Computed values

HSE06 predicts that interstitial H in amorphous In-Ga-Zn-O with an In:Ga:Zn atomic ratio of 3:1:2 (168-atom sample no. 3, Fermi level at the conduction band minimum, against ½H2) (remark: a learned potential made the glass; the activation energy is too high, to judge by measurements; corrected for the glass's own relaxation) has a sum of the lowest formation energy and the long-range migration barrier, charge +1 of 0.07 eV. HISS predicts that interstitial H in amorphous In-Ga-Zn oxide (In:Ga:Zn = 4:1:1) (174-atom sample no. 1, Fermi level at the conduction band minimum, against ½H2) (remark: a learned potential made the glass; the activation energy is too high, to judge by measurements) has a sum of the lowest formation energy and the long-range migration barrier, charge +1 of 0.34 eV. HSE06 (relaxed in HSE06) gives interstitial H in amorphous In-Ti-O with an In/Ti atomic ratio of 5/1 (155-atom sample no. 5, Fermi level at the conduction band minimum, against ½H2) (remark: a learned potential made the glass; the activation energy is too high, to judge by measurements on In-Ga-Zn oxides) a sum of the lowest formation energy and the long-range migration barrier, charge +1 of 0.29 eV. HSE06 predicts that interstitial H in amorphous In-Ga-Zn oxide (In:Ga:Zn = 2:1:1) (171-atom sample no. 8, Fermi level at the conduction band minimum, against ½H2) (remark: a learned potential made the glass; the activation energy is too high, to judge by measurements) has a sum of the lowest formation energy and the long-range migration barrier, charge +1 of 0.09 eV. r²SCAN gives interstitial H in amorphous In-Ga-Zn-O with an In:Ga:Zn atomic ratio of 1:2:1 (171-atom sample no. 3, Fermi level at the conduction band minimum, against ½H2) (remark: a learned potential made the glass; the activation energy is too high, to judge by measurements) a sum of the lowest formation energy and the long-range migration barrier, charge +1 of 0.27 eV. r²SCAN gives O vacancy in amorphous In–Ga–Zn–O with a cation ratio In:Ga:Zn of 3:1:1 (168-atom sample no. 7, Fermi level at the conduction band minimum, against ½O2) (remark: a learned potential made the glass; not checked against measurements; corrected for the glass's own relaxation) a sum of the lowest formation energy and the long-range migration barrier, charge +2 of 2.38 eV. r²SCAN gives interstitial H in amorphous Ga-Zn-O with an Ga/Zn atomic ratio of 2/1 (168-atom sample no. 7, Fermi level at the conduction band minimum, against ½H2) (remark: a learned potential made the glass; the activation energy is too high, to judge by measurements) a sum of the lowest formation energy and the long-range migration barrier, charge +1 of 0.42 eV. HSE06 (relaxed in HSE06) gives interstitial H in amorphous In-Ga-Mg-O with an In:Ga:Mg atomic ratio of 1:1:1 (154-atom sample no. 2, Fermi level at the conduction band minimum, against ½H2) (remark: a learned potential made the glass; the activation energy is too high, to judge by measurements on In-Ga-Zn oxides) a sum of the lowest formation energy and the long-range migration barrier, charge +1 of 0.64 eV. DD-PBE0 gives H at an interstitial site of a-InGaSnZnO (In:Ga:Sn:Zn = 2:1:1:2) (145-atom sample no. 2, Fermi level at the conduction band minimum, against ½H2) (remark: a learned potential made the glass; the activation energy is too high, to judge by measurements on In-Ga-Zn oxides) a sum of the lowest formation energy and the long-range migration barrier, charge +1 of 0.58 eV. HISS predicts that H_i in amorphous InGaZnO4 generated with a cooling rate of 270 K/ps (mean over samples, Fermi level at the conduction band minimum, against ½H2) (remark: a learned potential made the glass; the activation energy is too high, to judge by measurements) has a sum of the lowest formation energy and the long-range migration barrier, charge +1 of 0.55 eV.